Simulation summary

## RuCuAl4(101) in P4/mmm, thickness t = 10.0 Å
DFT-PBEsol results
surface energy: 1.34 J/m²

## SrSn5Te6 in C2/m, (010) surface, 13.5 Å film
DFT-PBEsol results
surface energy: 0.36 J/m²

## Ta2Pd(001) in P4/nmm, thickness t = 9.3 Å
r2SCAN+D3(BJ)-ATM results
surface energy: 3.73 J/m²

## V3Cr4(11-20) in R3m, thickness t = 4.0 Å
r2SCAN+rVV10 results
remark: doubtful: it includes the strain energy of another functional's geometry
surface energy: 3.49 J/m²

## CsTlO2 in R-3m, (11-20) surface, 7.1 Å film
revTPSS results
remark: doubtful: it includes the strain energy of another functional's geometry
surface energy: 0.24 J/m²

## TaNb2Mo3(101) in P4/mmm, thickness t = 9.1 Å
DFT-r2SCAN results
surface energy: 3.15 J/m²

## AuIn4Sb(11-20) in R-3m, thickness t = 9.2 Å
DFT-r2SCAN results
surface energy: 0.45 J/m²

## Ca2AuO2Br(11-20) in R-3m, thickness t = 7.5 Å
r2SCAN+D4 results
surface energy: 0.82 J/m²

## Zn3S2Se(110) in Cmc21, thickness t = 11.3 Å
r2SCAN+SOC results
surface energy: 0.45 J/m²

## Nb3Cr(110) in Fm-3m, thickness t = 9.0 Å
r2SCAN+SOC results
surface energy: 2.33 J/m²

## α-tungsten monoboride(100) in I41/amd, thickness t = 6.2 Å
PET-MAD-S 1.6 (machine-learned potential) results
surface energy: 3.72 J/m²

## Au3In4Sn2(100) in I-4m2, thickness t = 4.6 Å
vdW-DF results
remark: doubtful: it includes the strain energy of another functional's geometry
surface energy: 0.48 J/m²

## Sr2AuBi in Fm-3m, (110) surface, 8.3 Å film
HSE12s results
remark: doubtful: it includes the strain energy of another functional's geometry
surface energy: 0.52 J/m²

## Ba2Ag6In(10-11) in P-3m1, thickness t = 8.2 Å
mBEEF results
remark: doubtful: it includes the strain energy of another functional's geometry
surface energy: 0.60 J/m²

## Ba4Bi2O(100) in I4mm, thickness t = 13.0 Å
PBEsol+D3(BJ) results
remark: doubtful: it includes the strain energy of another functional's geometry
surface energy: 0.92 J/m²

## SrZn2AlSi(100) in I4mm, thickness t = 8.5 Å
DFT-HSE06 results
remark: doubtful: it includes the strain energy of another functional's geometry
surface energy: 0.95 J/m²

## Ta4CN(010) in C2/m, thickness t = 6.2 Å
r2SCAN+D3(BJ) results
surface energy: 3.84 J/m²

## MgZn2S3 in Imm2, (010) surface, 11.6 Å film
OFR2 results
remark: doubtful: it includes the strain energy of another functional's geometry
surface energy: 0.54 J/m²

## MgZn3SeTe3(010) in Cm, thickness t = 6.4 Å
DFT-HSE06 results
surface energy: 0.26 J/m²

## Ti4Mo in P21/m, (010) surface, 6.5 Å film
rev-vdW-DF2 results
remark: doubtful: it includes the strain energy of another functional's geometry
surface energy: 2.16 J/m²

## BaAuIn2Ge(100) in I4mm, thickness t = 7.0 Å
HSEsol results
remark: doubtful: it includes the strain energy of another functional's geometry
surface energy: 0.76 J/m²

## Ag5F4Br in I4/m, (100) surface, 3.9 Å film
DFT-PBEsol results
surface energy: 0.37 J/m²

## beta-bismuth ferrite(100), thickness t = 8.3 Å
DFT-r2SCAN results
remark: not the ground state
surface energy: 0.73 J/m²

## MgNi2Al in Fm-3m, (110) surface, 6.2 Å film
HISS results
remark: doubtful: it includes the strain energy of another functional's geometry
surface energy: 1.51 J/m²